Calculated properties

trigonal ordered Mo0.5W0.5S2 in #164
functional: MACE-MPA-0 (machine-learned potential)
remark: doubtful: it includes the strain energy of another functional's geometry
E_f: -0.82 eV/atom

hexagonal WSnTe4 in #187
functional: optB88-vdW
remark: doubtful: it includes the strain energy of another functional's geometry
E_f: 0.04 eV/atom